## RbK4Cl5 (Pmmn)
PET-OMat, harmonic, on a structure that the potential relaxed and DFT didn't results
MLIP-predicted lowest ω_opt(Γ) (< 0 if imaginary): 8 cm-1
ω_max(Γ) (MLIP, no LO-TO splitting): 175 cm-1
MLIP-predicted frequency of the softest cell-doubling mode (negative for an unstable mode): 3 cm-1
wavenumber of the largest imaginary mode from a machine-learned force field (written as negative, 0 if absent): 0 cm-1
phonon ω_max (MLIP): 176 cm-1
first moment of the normalised phonon DOS from a machine-learned potential: 101 cm-1

## TiTh₂GeF₁₆ (Pm)
PET-MAD, harmonic, on a structure that the potential relaxed and DFT didn't results
MLIP-predicted lowest ω_opt(Γ) (< 0 if imaginary): -36 cm-1
ω_max(Γ) (MLIP, no LO-TO splitting): 740 cm-1
MLIP-predicted frequency of the softest cell-doubling mode (negative for an unstable mode): -42 cm-1
wavenumber of the largest imaginary mode from a machine-learned force field (written as negative, 0 if absent): -42 cm-1
phonon ω_max (MLIP): 755 cm-1

## NaSb (P21/c), element: Na
a learned potential, harmonic, on a structure that the potential relaxed and DFT didn't results
MLIP-predicted lowest ω_opt(Γ) (< 0 if imaginary): 26 cm-1
ω_max(Γ) (MLIP, no LO-TO splitting): 180 cm-1
MLIP-predicted frequency of the softest cell-doubling mode (negative for an unstable mode): 19 cm-1
wavenumber of the largest imaginary mode from a machine-learned force field (written as negative, 0 if absent): 0 cm-1
phonon ω_max (MLIP): 184 cm-1
first moment of the normalised phonon DOS from a machine-learned potential: 113 cm-1

## MnK₂Se₄ (I4̄2d)
a learned potential, harmonic, on a structure that the potential relaxed and DFT didn't results
MLIP-predicted lowest ω_opt(Γ) (< 0 if imaginary): 26 cm-1
ω_max(Γ) (MLIP, no LO-TO splitting): 278 cm-1
MLIP-predicted frequency of the softest cell-doubling mode (negative for an unstable mode): 15 cm-1
wavenumber of the largest imaginary mode from a machine-learned force field (written as negative, 0 if absent): 0 cm-1
phonon ω_max (MLIP): 278 cm-1
first moment of the normalised phonon DOS from a machine-learned potential: 124 cm-1

## Cu₇S₈ (R3̄m)
PET-MAD, harmonic (on a structure that the potential relaxed and DFT didn't) results
MLIP-predicted lowest ω_opt(Γ) (< 0 if imaginary): 18 cm-1
ω_max(Γ) (MLIP, no LO-TO splitting): 486 cm-1
MLIP-predicted frequency of the softest cell-doubling mode (negative for an unstable mode): 12 cm-1
wavenumber of the largest imaginary mode from a machine-learned force field (written as negative, 0 if absent): 0 cm-1
phonon ω_max (MLIP): 486 cm-1
first moment of the normalised phonon DOS from a machine-learned potential: 200 cm-1

## MgLiN (P4₂/mmc)
PET-MAD, harmonic (on a structure that the potential relaxed and DFT didn't) results
MLIP-predicted lowest ω_opt(Γ) (< 0 if imaginary): 113 cm-1
ω_max(Γ) (MLIP, no LO-TO splitting): 667 cm-1
MLIP-predicted frequency of the softest cell-doubling mode (negative for an unstable mode): 60 cm-1
wavenumber of the largest imaginary mode from a machine-learned force field (written as negative, 0 if absent): 0 cm-1
phonon ω_max (MLIP): 670 cm-1
first moment of the normalised phonon DOS from a machine-learned potential: 426 cm-1

## ScZr2V2F15 (P2/m)
PET-OMat, harmonic (on a structure that the potential relaxed and DFT didn't) results
MLIP-predicted lowest ω_opt(Γ) (< 0 if imaginary): 39 cm-1
ω_max(Γ) (MLIP, no LO-TO splitting): 583 cm-1
MLIP-predicted frequency of the softest cell-doubling mode (negative for an unstable mode): -38 cm-1
wavenumber of the largest imaginary mode from a machine-learned force field (written as negative, 0 if absent): -38 cm-1
phonon ω_max (MLIP): 629 cm-1

## RuTiAs (P6̄2m)
PET-MAD, harmonic (on a structure that the potential relaxed and DFT didn't) results
MLIP-predicted lowest ω_opt(Γ) (< 0 if imaginary): 31 cm-1
ω_max(Γ) (MLIP, no LO-TO splitting): 299 cm-1
MLIP-predicted frequency of the softest cell-doubling mode (negative for an unstable mode): -43 cm-1
wavenumber of the largest imaginary mode from a machine-learned force field (written as negative, 0 if absent): -43 cm-1
phonon ω_max (MLIP): 317 cm-1

## GaCuMn₂ (P4/nmm)
PET-OMat, harmonic (on a structure that the potential relaxed and DFT didn't) results
MLIP-predicted lowest ω_opt(Γ) (< 0 if imaginary): 77 cm-1
ω_max(Γ) (MLIP, no LO-TO splitting): 253 cm-1
MLIP-predicted frequency of the softest cell-doubling mode (negative for an unstable mode): 59 cm-1
wavenumber of the largest imaginary mode from a machine-learned force field (written as negative, 0 if absent): 0 cm-1
phonon ω_max (MLIP): 269 cm-1
first moment of the normalised phonon DOS from a machine-learned potential: 162 cm-1

## Ag₂PS₃ (P1̄)
PET-MAD, harmonic (on a structure that the potential relaxed and DFT didn't) results
MLIP-predicted lowest ω_opt(Γ) (< 0 if imaginary): 28 cm-1
ω_max(Γ) (MLIP, no LO-TO splitting): 554 cm-1
MLIP-predicted frequency of the softest cell-doubling mode (negative for an unstable mode): 17 cm-1
wavenumber of the largest imaginary mode from a machine-learned force field (written as negative, 0 if absent): 0 cm-1
phonon ω_max (MLIP): 575 cm-1
first moment of the normalised phonon DOS from a machine-learned potential: 205 cm-1

## K₇Rb₂Cl₉ (Amm2)
PET-MAD, harmonic (on a structure that the potential relaxed and DFT didn't) results
MLIP-predicted lowest ω_opt(Γ) (< 0 if imaginary): 21 cm-1
ω_max(Γ) (MLIP, no LO-TO splitting): 184 cm-1
MLIP-predicted frequency of the softest cell-doubling mode (negative for an unstable mode): 1 cm-1
wavenumber of the largest imaginary mode from a machine-learned force field (written as negative, 0 if absent): 0 cm-1
phonon ω_max (MLIP): 199 cm-1
first moment of the normalised phonon DOS from a machine-learned potential: 112 cm-1

## Co₂MnB (Pnma)
PET-OMat, harmonic, on a structure that the potential relaxed and DFT didn't results
MLIP-predicted lowest ω_opt(Γ) (< 0 if imaginary): 115 cm-1
ω_max(Γ) (MLIP, no LO-TO splitting): 614 cm-1
MLIP-predicted frequency of the softest cell-doubling mode (negative for an unstable mode): 88 cm-1
wavenumber of the largest imaginary mode from a machine-learned force field (written as negative, 0 if absent): 0 cm-1
phonon ω_max (MLIP): 614 cm-1
first moment of the normalised phonon DOS from a machine-learned potential: 287 cm-1